1. bare Ta(110), ordered monolayer of the phosphonic acid C6H7O3P (R-PO(OH)2 → RPO3* + H2, R = phenyl), 4.35 molecules per nm², 2 per cell: rev-vdW-DF2 (remark: this kind of calculation missed its lab check) monolayer thickness d between the uppermost atoms of the uncoated substrate and of the molecules, neglecting H 7.2 Å
2. MgZnO2 (Pmc21) with Ga on 12.5% of the Zn sites (2.6×10²¹ cm⁻³), ordered alloy, periodic array of neutral dopants, at the undoped r2SCAN lattice, no spin-orbit coupling: LAK on r2SCAN geometries (remark: not checked against measurements) Fermi level relative to the conduction band minimum of the undoped host at the same electron concentration with a jellium background 1.561 eV
3. amorphous InGaZnO₄ generated with a cooling rate of 270 K/ps, O atom (neighbours Ga at 1.85 Å (which has 4 O), Ga at 1.89 Å (4 O), In at 2.09 Å (5 O)), pristine structure from quench run 6, 1 eV line broadening, absolute energy scale set by the measured peak of ZnO: r2SCAN with half a core hole (remark: such values missed their lab check; a learned potential made the glass) leading-edge position of the O K-edge XAS at σ_abs = 0.25 Mb 532.43 eV, centre of gravity of the oxygen K-edge X-ray absorption spectrum over 528–548 eV 539.14 eV, photon energy of the 1st of 4 absorption maxima at the oxygen K edge 535.1 eV, hν at the 2nd of 4 O K-edge absorption maxima 537.9 eV, O K-edge absorption peak energy (3rd of 4 peaks) 542.0 eV, O K-edge XAS peak position (4th of 4 peaks) 544.6 eV
4. clean anatase TiO₂(101), Cl atom (in ClF2; bonded to 2 F, and to O of the surface) of reacted ClF3 (split into ClF2 (on O) and F (on Ti)), adsorbed at an areal density of 0.86/nm²: r2SCAN on r2SCAN+rVV10 geometries (remark: other products may be lower; less sure, as electrons probably drifted into a level that the hole pulls down) final-state Bader charge of Cl, including the core-hole charge 1.19 e, Bader electrons gained by the adsorbate upon core-hole creation (overestimates the charge transfer) 0.59